Computed values

TaWMoP3 [Amm2] / PBEsol / lattice constant a 3.214 Å / lattice constant b 3.235 Å / lattice constant c 16.85 Å
TiSn3O8 [Cmmm], neutral H_i, pure-element reservoirs, 24-atom supercell / PBE / formation energy 0.03 eV